At the HSE06 hybrid DFT level, SnSiTe3 (No. 162) (+0.75% equibiaxial strain in (0001)) shows a theoretical electronic band gap of 0.00 eV. At the HSE06 hybrid DFT level, CsMg4SbAs2 (No. 123) shows a theoretical electronic band gap of 1.57 eV. At the HSE06 hybrid DFT level, Zn3Al2Se6 (No. 146) shows a theoretical electronic band gap of 2.83 eV. At the HSE06 hybrid DFT level, Sc2GeO4 (No. 227) (under 12 GPa pressure) shows a theoretical electronic band gap of 2.84 eV.